According to r²SCAN, the (100) facet of tetragonal LaPtAuSi2 [P4/nmm] (10.8 Å slab) has a mean nearest-neighbour distance of 2.612 Å, a film thickness measured between the outermost atomic centers of 8.832 Å and a separation of the closest pair of atoms of 2.397 Å.